DFT results

## BaPt2Cd2 (space group No. 139), at 3 GPa
HSE06 results
DOS within ~0.2 eV of E_F: 0.325 states/eV per atom

## ZrTiN2 (space group No. 164)
HSE06 results
DOS within ~0.2 eV of E_F: 0.267 states/eV per atom